DFT results

[LAK on r²SCAN geometries] glassy InGaZnO₄, O atom (bonded to 2 In and 2 Zn; 2.92 Å from the defect) at an O vacancy (charge +2; the missing O was bonded to 2 In, 1 Ga and 1 Zn; nearest metals In at 2.3 Å, Zn at 2.4 Å, In at 2.5 Å, Ga at 2.8 Å and Zn at 3.3 Å) (remark: such values missed their lab check; a learned potential made the glass): ¹⁷O quadrupolar coupling constant C_Q = 2.61 MHz